Simulation summary

Within rev-vdW-DF2, Ru(EtCp)2 adsorbed on bare cubic TaN(100), distorted (molecular adsorbate, areal density 0.65 nm⁻²) (remark: partly dissociated, with a bond stretched by over 18%; the thin slab distorts; the surface is metastable, as it has a lower form; a bond of the surface opens) is found to have a shortest bond from adsorbate Ru to surface Ta of 2.31 Å.